| formula | symmetry | system | theory | remark | result |
|---|---|---|---|---|---|
| In3P2As (1 0 0) | I-4m2, tetragonal | 8.5 Å film | DFT-r2SCAN | - | E_vac − E_VBM 5.32 eV |
| Ba2ZrSnO6 | P4/mmm | neutral O vacancy (next to 2 Zr), 30-atom cell | DFT-PBEsol | doubtful: the moment doesn't fit the electron count, so bands are partly filled on this k-mesh | net magnetic moment of the simulation cell (spin only) 0.588 μB; maximum site-projected spin moment 0.043 μB |
| InGa3Te2S2 | P3m1, trigonal | Sb-on-Te substitution (site 2 of 2), 1 in 8 | PBE+D3(BJ) | doubtful: the moment doesn't fit the electron count, so bands are partly filled on this k-mesh | net magnetic moment of the simulation cell (spin only) 0.556 μB; maximum site-projected spin moment 0.099 μB |
| Al4PAs3 | Pmm2, orthorhombic | Pb-on-Al substitution (next to 4 As), 1 in 16 | PBEsol+D3(BJ) | doubtful: the moment doesn't fit the electron count, so bands are partly filled on this k-mesh | net magnetic moment of the simulation cell (spin only) 0.767 μB; maximum site-projected spin moment 0.105 μB |
| LaYO3 | R32 | (10-10) surface, 3.5 Å film | HSE06@PBE | - | theoretical E_g 4.58 eV |
| InAgTe2 (1 0 0) | P-421m, tetragonal | 7.3 Å film | r²SCAN+D3(BJ) | - | CBM depth below vacuum 4.33 eV |
| zinc-blende BP | F-43m | neutral B-on-P antisite, 54-atom cell, P-rich | SCAN | doubtful: it includes the strain energy of another functional's geometry | energy of formation 4.77 eV |
| Mn5Si3-type pentavanadium trisilicide | - | - | DFT-r2SCAN | - | DOS within ~0.4 eV of E_F 0.705 states/eV per atom; spin polarization P close to the Fermi level 8.87 %; maximum site-projected spin moment 0.728 μB |
| Na6SbBi (11-20) | P-6m2, hexagonal | 13.6 Å film | PBE+D3 | doubtful: it includes the strain energy of another functional's geometry | E_surf 0.53 J m-2 |
| Cd5S4Se | R3m, rhombohedral | neutral native S interstitial, 30-atom cell | HSE06@PBE | - | theoretical maximum bandgap in the neighbourhood of the Fermi energy 1.294 eV; theoretical energy gap between occupied and unoccupied states 1.294 eV |
| Au3Ag | C2/m | - | DFT-r2SCAN | - | DOS within ~0.4 eV of E_F 0.266 states/eV per atom |
| GaAl2N3 | P3m1, trigonal | neutral Al monovacancy (site 2 of 2), 24-atom cell | rSCAN | - | net magnetic moment of the simulation cell (spin only) 3 μB; maximum site-projected spin moment 0.266 μB |
| magnesium orthostannate (0 1 0) | Pbam, orthorhombic | 4.9 Å film | DFT-PBEsol | - | average nearest-neighbor distance ⟨d_NN⟩ 1.915 Å; slab thickness between the outermost nuclei 3.434 Å; shortest interatomic distance 1.877 Å |
| HfZrMn4 | P63mc, hexagonal | - | SevenNet-0 (machine-learned potential) | - | S-wave velocity of the polycrystalline material 1.533 km s⁻¹; Debye temperature Θ_D from the average sound velocity 214.0 K |
| Mg4ZnO5 | I4/m, tetragonal | - | DFT-PBEsol | - | K_0 166 GPa |
| NbAlN2 | P-3m1 | - | DFT-PBEsol | doubtful: it includes the strain energy of another functional's geometry | ΔE_f -1.38 eV per atom |